Calculations on FeMoO₃ (iron molybdenum oxide) (space group No. 12) (element: Mo) with PBEsol+U+V (U and V by linear response) yield a PBEsol+U+V band gap of 1.62 eV.